Calculated properties

triclinic V6Cu2O15 (P-1)
functional: r2SCAN
remark: the magnetic order is undecided
largest atomic magnetic moment: 0.40 Bohr magnetons
volume magnetization μ0M: 0.03 T
unsigned degree of spin polarisation at EF: 17 %
lowest energy among non-FM spin configurations, referenced to FM: -3 meV per magnetic atom

tetragonal Ga8IrSc2(113) surface (P4/mmm)
functional: RPBE
adsorption energy of intact N2 (RPBE): -0.22 eV

hexagonal AlZn2Pt (P6_3/mmc)
functional: r2SCAN
total magnetic moment per atom: 0.00 μ_B/atom

quadruple perovskite Cr4Mn3LaO12
functional: r2SCAN+U
calculated electronic band gap: 1.87 eV

W3MoSe8 (P-6m2), Ta on W's site
functional: the study of a defect (r2SCAN+rVV10, against HSE06's band edges)
energy of formation of the defect with the Fermi energy at the gap centre, in the growth limit that favours it: -0.29 eV

tetragonal Au2BaO4 (I4_1/a)
functional: HSE06
HSE06 conduction-band complexity factor: 1.5
minimum eigenvalue of the electron effective mass tensor at the HSE06 level: 4.93 m0
HSE06 electron effective mass along the heaviest direction: 6.78 m0
minimum same-k energy spacing from the lowest conduction band to the next near the conduction band minimum in HSE06: 0.35 eV
assured Nv*K* for electrons (HSE06): 1.5
assured electron density-of-states effective mass (HSE06): 6.21 m0

orthorhombic VAgK2Se4 (Fddd)
functional: r2SCAN
high-frequency dielectric constant ε∞ (r2SCAN): 5.49

BaGa2B2O7 (Cmcm)
functional: r2SCAN
total magnetic moment per atom: 0.00 μ_B/atom

orthorhombic ordered W0.375Mo0.625 (Pmm2)
functional: r2SCAN
total magnetic moment per atom: 0.00 μ_B/atom

Ti3N2 (C2/m), (100) surface
functional: r2SCAN
surface energy σ: 1.87 J/m^2

antiperovskite InLu3N(211) surface (Pm-3m)
functional: r2SCAN
surface energy σ: 1.55 J/m^2

rhombohedral Co5Fe2Si (R-3m)
functional: revTPSS
calculated electronic band gap: 0.00 eV

tetragonal Al2CoMn(102) surface (P4/mmm), slab: large
functional: learned potential, on a structure that it relaxed and DFT didn't
C adsorption energy from a machine-learned potential (geometry optimized with that potential, not DFT): 2.319 eV
CH3 adsorption energy from a machine learning potential (structure relaxed with that potential, not DFT): 0.41 eV
machine-learning force field (MLFF) ΔE_ads(C) − ΔE_ads(CH3) after MLFF relaxation with no DFT refinement: 1.91 eV

Ca8Ge7AsO24 (P-1)
functional: PBEsol
total magnetic moment per atom: 0.00 μ_B/atom

tetragonal Cd7HgRb24I40 (I-4m2)
functional: HSEsol
formation enthalpy: -1.31 eV per atom

monoclinic Tc2Sc2C3 (C2/m)
functional: r2SCAN
mass density: 6.05 g/cm³
crystal binding energy relative to isolated atoms: 6.73 eV per atom
DOS at the Fermi level: 0.387 per eV per atom

Cu8CoAl15O32 (C2/m)
functional: r2SCAN+U
bulk modulus B: 206 GPa

orthorhombic TiAlFeO5 (Cmc2_1), element: Al
functional: r2SCAN+U
principal EFG component Vzz at Al: -0.38 10²¹ V/m²
EFG asymmetry parameter η at Al: 0.08
²⁷Al quadrupolar coupling constant: 1.34 MHz
highest nuclear quadrupole resonance frequency of ²⁷Al: 0.4 MHz

orthorhombic LaCaGe3(010) surface (Cmcm)
functional: r2SCAN
surface energy σ: 0.51 J/m^2

orthorhombic SnCdLi2Se4(310) surface (Pna2_1)
functional: r2SCAN+rVV10
surface energy σ: 0.44 J/m^2

rhombohedral SrTiB2O6 (R-3)
functional: r2SCAN
volume per atom: 11.3 Å^3/atom

rhombohedral magnesium orthotellurate (R3)
functional: r2SCAN, harmonic
min ω_opt(Γ) (r2SCAN, < 0 if imaginary): 224 cm^-1
highest Γ-point phonon frequency without LO-TO splitting (r2SCAN): 719 cm^-1
r2SCAN minimum phonon frequency ω_min over cell-doubling modes (< 0 if imaginary): 116 cm^-1
largest-magnitude imaginary frequency in the r2SCAN phonon spectrum (shown as negative, 0 if none): 0 cm^-1
r²SCAN maximum phonon frequency ω_max: 771 cm^-1
average phonon frequency (r2SCAN): 411 cm^-1

tetragonal Ti3HfBa4O12 (I4mm)
functional: HSE06
calculated fundamental gap including spin–orbit effects: 3.60 eV

Ga3W(NO2)4(NO3)16 (P1)
functional: r2SCAN
formation enthalpy: -0.40 eV per atom

monoclinic Pb2Li2S3 (C2/m)
functional: r2SCAN+rVV10
bulk modulus B: 32 GPa

triclinic CrMgLa2O6 (P-1)
functional: HSE06
calculated electronic band gap: 2.45 eV

Nb2CS MAX phase
functional: r2SCAN+rVV10
bulk modulus B: 204 GPa

rhombohedral WMg3O6 (R-3)
functional: r2SCAN+U
bulk modulus B: 146 GPa

orthorhombic ZnNi3La3 (Cmcm)
functional: r2SCAN+rVV10
formation enthalpy: -0.30 eV per atom

TaRu3 (P63/mmc), (0001) surface, sites: 2
functional: RPA, on RPBE's structures
RPA adsorption energy of CO: -1.59 eV

tetragonal Ni2MgO4 (I4_1/amd)
functional: r2SCAN
largest atomic magnetic moment: 0.85 Bohr magnetons
volume magnetization μ0M: 0.34 T
unsigned degree of spin polarisation at EF: 100 %
lowest energy among non-FM spin configurations, referenced to FM: 5 meV per magnetic atom

hexagonal GaPtZr (P-62c)
functional: r2SCAN
total magnetic moment per atom: 0.00 μ_B/atom